First-principles data

r2SCAN meta-GGA run on tetragonal EuRhSiH (P4/nmm) finished: energy of formation = -0.90 eV per atom
r2SCAN+U+rVV10 run on cubic K₂Mn₂(SO₄)₃ (P2₁3) finished: energy of formation = -1.95 eV per atom
r2SCAN meta-GGA run on hexagonal Na₃N (P6/mmm) finished: energy of formation = 0.21 eV per atom
optB86b-vdW run on tetragonal BaSnF₄ finished: energy of formation = -3.25 eV per atom
DFT (PBE) run on rhombohedral Y₃MnAu₅ (R3̄) finished: energy of formation = -0.72 eV per atom
DFT (PBE) run on monoclinic NaMnO₂ (P2₁/c) finished: energy of formation = -1.67 eV per atom
optB86b-vdW run on tetragonal Zr₂TiAg (P4/mmm) finished: energy of formation = 0.05 eV per atom
r2SCAN meta-GGA run on monoclinic Cu₂Fe₄S₇ (C2) finished: energy of formation = -0.51 eV per atom
r2SCAN meta-GGA run on orthorhombic RbFe₂F₆ (Imma) finished: energy of formation = -2.70 eV per atom
HSE06+D3 run on TiSCl (Pmmn) finished: energy of formation = -1.71 eV per atom
DFT (PBE) run on ZnAuF3 (Pm-3m) finished: energy of formation = -1.35 eV per atom
DFT (PBE) run on tetragonal SrAu₃Si (I4mm), without spin polarization finished: energy of formation = -0.56 eV per atom